DFT results

PBEsol on HSE06 geometries gives Be on Al's site next to Zn on Al's site in wurtzite AlN [P63mc] (charge +1, spin 3/2, about Cs symmetry, nucleus: Al with 4 N at 1.87 to 1.89 Å, 1.89 Å from the atom with the most spin) (remark: a lower, rearranged state exists; a state with opposed spins is lower; the ground state is unsure; not a gapped ground state in this method) a quadrupole coupling eQVzz/h of ²⁷Al of 4.03 MHz and a net spin on the atom (in its Voronoi cell) of 0.001 electrons.